Hf$_4$NiGa (No. 124), (112) surface by r2SCAN -> electron work function 3.79 eV
FeIr$_4$ (No. 87), (231) surface by r2SCAN -> electron work function 4.96 eV
IrGe$_2$ (No. 225), (110) surface by r2SCAN -> electron work function 4.74 eV
C15 HfCo$_2$ (No. 227), (210) surface by r2SCAN -> electron work function 4.00 eV